At the r2SCAN meta-GGA level, H at a vacancy trap on the Ti sublattice of AlNTi2 (P63/mmc) (H coordinated by 1 Al and 2 Ti) shows a shortest H-Al distance of 1.69 Å, a shortest H-Ti distance of 1.89 Å, a distance of H from the nearest ideal Al site (an occupied one) of 1.61 Å and a distance of H from the nearest vacated Ti site of 1.7 Å.
According to RPBE, an ordered alloy with Fe substituting for 1 of 8 Al atoms in AlN (P63mc) (wurtzite, charge-neutral Al7FeN8 supercell, space group P3m1, (10-10)[-12-10] shear, other stress components relaxed) has a true shear stress (at 21% shear strain) of 16.4 GPa, a true shear stress (at 24.5% shear strain) of 16.6 GPa, a true shear stress (at 26.2% shear strain) of 16.3 GPa and a true shear stress (at 28% shear strain) of 15.6 GPa.
At the harmonic transition-state theory on optB88-vdW//rev-vdW-DF2 level, the elementary step CNH* + * → NH* + C* on W(110) (remark: the same calculation in rev-vdW-DF2 missed its lab check on barriers) shows a log10 of the forward rate constant in s⁻¹ (200 °C) of 4.1, a log10 of the forward rate constant in s⁻¹ (300 °C) of 5.7, a log10 of the forward rate constant in s⁻¹ (400 °C) of 6.8 and a log10 of the backward rate constant in s⁻¹ (300 °C, per site at unit coverages) of -5.4.
At the LAK + Boltzmann transport with a constant relaxation time level, OTi3 (P-31c) (structure optimized with r2SCAN) (remark: the same calculation in r2SCAN missed its lab check on Hall coefficients for a constant mean free path; the mean Hall coefficient's sign depends on the scattering that is assumed; so anisotropic that a polycrystal's value can lie far from the mean) shows an ordinary weak-field Hall coefficient at 295 K (negative if electron-like) (field along a) of -4.09 ×10⁻¹⁰ m³/C, an ordinary weak-field Hall coefficient at 295 K (negative if electron-like) (field along c) of 10.7 ×10⁻¹⁰ m³/C and an ordinary weak-field Hall coefficient at 295 K (negative if electron-like) (averaged over directions) of 0.842 ×10⁻¹⁰ m³/C.
At the rev-vdW-DF2 level, CHNH(ads) → CNH(ads) + H(ads) on the Cu(111) surface (remark: this method missed its lab check) shows an activation barrier from the adsorbed reactant of 0.95 eV.
At the r2SCAN+rVV10//rev-vdW-DF2 level, Pt(MeCp) adsorbed on Si-terminated PtSi(011) (axes b < a < c) (remark: the same calculation in rev-vdW-DF2 missed its lab check) shows a formation energy (against Pt(s), CH4(g) and H2(g)) of 5.80 eV.
At the r2SCAN+rVV10//rev-vdW-DF2 level, dissociation of adsorbed TiBr2 into TiBr* and Br* on Si-terminated C54 TiSi2(111) (remark: this method puts whole depositions too far uphill) shows a reaction energy (each species adsorbed separately) of 0.17 eV.
At the PW6B95-D3(BJ)//ωB97X-D3(BJ) level, gas-phase ligand exchange between HfCl4 and Al(C2H5)3 to form Hf(C2H5)Cl3 and Al(C2H5)2Cl (remark: not checked against measurements; a lower saddle may exist) shows a transition-state enthalpy at 298 K (relative to the separated reactants, singlet path, step 2 of 2) of -23.0 kJ/mol.
At the HSE06-D3(BJ)//r2SCAN+rVV10 level, (tert-butyl)phosphine adsorbed on bare Si(100) slab with buckled Si–Si dimers in p(2×2) periodicity (supercell area of 1.18 nm²) (remark: not checked against measurements) shows a molecular adsorption energy (negative if bound) of -2.00 eV.
At the rev-vdW-DF2 level, SiH2F2(ads) → SiH2F(ads) + F(ads) on the Ru(0001) surface (remark: this method missed its lab check; the path may rise further; it probably has a faster way to split; only an estimate, as no saddle converged; a reactant or product has no intact minimum) shows an energy of the transition state relative to the gas-phase reactant of -0.16 eV.
At the HSE06 (relaxed in HSE06) level, H interstitial in amorphous InGaZnO4 (cooling rate 270 K/ps) (sample mean) (remark: a learned potential made the glass; not checked against measurements; the RPA puts such levels lower in energy) shows a transition level below conduction band (+1/-1, between each charge's most stable site, counting only the hydride at -1) of -0.80 eV.
According to optB88-vdW//rev-vdW-DF2, CO on Mo(110) with 5.3 preadsorbed C atoms per nm² (A = 1.12 nm²) (remark: the same calculation in rev-vdW-DF2 missed its lab check on clean surfaces; the surface itself rearranges; the layer has a lower arrangement that the search missed) has an adsorption energy (negative if bound) of -2.21 eV and a change in adsorption energy from the clean surface (positive if weaker) of -0.31 eV.
According to PBEsol ΔSCF on r2SCAN+rVV10 geometries, an O atom (in C2F3O; bonded to C, and to Si of the surface) of reacted CF3COOH (split into OH (on Co and Si) and C2F3O (on Co and Si)) on clean CoSi2(111) surface with Si–Co–Si trilayer termination (adsorbate coverage of 0.91 per nm²) (remark: not checked against measurements; other products may be lower) has a core-level O 1s binding-energy shift (relative to O bonded to C in gaseous CF3COOH, after adding the adsorbate-free surface's work function) of -2.39 eV.
At the r2SCAN-D4/SMD//B3LYP-D4 level, the HCl + GeH2(SiH3)2 reaction yielding GeH2Cl(SiH3) + SiH4 in water (in pure water, 1 M undissociated molecules, continuum solvation only) (remark: checked against only a few measurements) shows a Gibbs energy of reaction at 25 °C of -50.9 kJ/mol.
According to r2SCAN+rVV10, a free-standing (001) film of 6 cation layers cut from tetragonal (P42/nmc) HfO2 (indexed on a 3.6 × 3.6 × 5.2 Å cell, with 1 × (O replaced by 2 Cl) on each face per 25 Å² cell) (remark: not checked against measurements; the film left that phase as it relaxed, and what it became depends on the search) has an excess stress per face along the cell's 5.04 Å edge (positive if tensile) of -6.73 N/m, an excess stress per face perpendicular to the cell's 5.04 Å edge (positive if tensile) of -10.64 N/m and a magnitude of the shear excess stress per face along the cell's 5.04 Å edge of 0.26 N/m.
According to optB88-vdW//rev-vdW-DF2, a ScBr3 surface species on ScSi(010) with Sc and Si in the topmost layer (axis lengths c < a < b) (remark: the same calculation in rev-vdW-DF2 missed its lab check on binding energies; the program warned about an electronic state) has a harmonic free energy of adsorption at 10 Pa (200 °C) of -2.78 eV, a harmonic free energy of adsorption at 10 Pa (300 °C) of -2.50 eV and a harmonic free energy of adsorption at 10 Pa (400 °C) of -2.23 eV.